monoclinic HfO2 [P21/c], F on O's site next to La on Hf's site, charge 0, on the O site with 3 Hf at 2.04 to 2.14 Å, atom: F with 2 Hf at 2.17 Å, 1 La at 2.46 Å and 6 O at 2.62 to 2.75 Å, part of the defect; PBEsol ΔSCF on r2SCAN geometries (remark: such values missed their lab check, which had only other elements); F 1s core-level binding energy shift relative to substitutional F on the O site in charge state +1 -0.52 eV